Calculated properties

[rev-vdW-DF2] IrF/Ir(111): shortest Ir_ads–Ir_surf distance = 2.45 Å, adsorbate Ir–F bond length = 1.88 Å
[HSE06] cubic MgO (Fm-3m, cubic), F interstitial (F_i), atoms exchanged with reservoirs of the pure elements (remark: a lower state may be missing; not checked against measurements): energy of defect formation with the Fermi level at the gap centre = 1.57 eV, energetically most favorable charge state, Fermi level halfway between VBM and CBM = -1 e, E_f(q = -1, E_F = E_VBM) = 4.84 eV
[PBEsol on r2SCAN geometries] Mg_i in amorphous Si2N2O, averaged over the lowest-energy site in each cell (remark: not checked against measurements; a learned potential made the glass; the guest binds to a flaw of the glass in some cells; this method may prefer other sites): (0/2+) transition level above the valence band = 1.22 eV
[optB88-vdW//r2SCAN+rVV10] clean (110) facet of W, reaction Mo(cht)(CO)3 → Mo(cht)(CO)2* + CO* (Mo(cht)(CO)3 = tricarbonyl(cycloheptatriene)molybdenum) at a full inhibitor layer of 3-hexyne (bound by hexyne → C6H9* + ½ H2; 3.4 per nm²), surface cell area 1.48 nm² (remark: not checked against measurements; an unconfirmed saddle): E_TS − E(separated reactants) = 1.11 eV, transition-state energy relative to the adsorbed state = 1.85 eV, ΔE‡ shift of the TS level by the inhibitor (inhibited − uninhibited, best site on each) = 5.93 eV
[r2SCAN] Zn at the bcc Mo Σ5 (210)[001] symmetric tilt GB, areal solute density 1/0.89 nm⁻² (remark: this method missed its lab check): E_seg at the most favorable segregation site, relative to a substitutional site in bulk Mo (negative if bound) = -0.63 eV
[PBEsol on r2SCAN+rVV10 geometries] 7-cation-layer brookite TiO2(001) slab in vacuum, hkl relative to a 9.2 Å × 5.4 Å × 5.1 Å cell, unpassivated (remark: not checked against measurements; these methods wrongly put other TiO2 phases below rutile): excess energy over the rutile-type (P42/mnm) bulk crystal = 187.7 meV per cation, ΔE_bulk of the parent crystal vs. rutile (P42/mnm) = -41.9 meV per cation
[RPBE-D3(0) on r2SCAN+rVV10 geometries] one He atom on free-standing monolayer 1H-MoS2 with two S vacancies, one in each face and as close as they can be (remark: r2SCAN+rVV10 missed its lab check on the few such cases measured; bonds of the sheet break open; partly strain, at r2SCAN+rVV10's lattice constant): ΔE_TS for permeation (vs. free gas) = 4.21 eV, activation barrier E_a for the physisorbed species to penetrate the sheet = 4.24 eV
[HSE06 on r2SCAN geometries] InGaZnO4 in a low-density amorphous state at 5.53 g/cm³, In atom (bonded to 6 O; 2.62 Å from the defect) at interstitial H (charge +1; as a hydroxyl; nearest metals In at 2.6 Å, Ga at 2.6 Å, In at 3.0 Å, Ga at 3.0 Å and Zn at 3.5 Å) (remark: such values missed their lab check, which had only other elements; a learned potential made the glass; includes a lasting rearrangement of the glass): quadrupole coupling constant C_Q of ¹¹⁵In = 198 MHz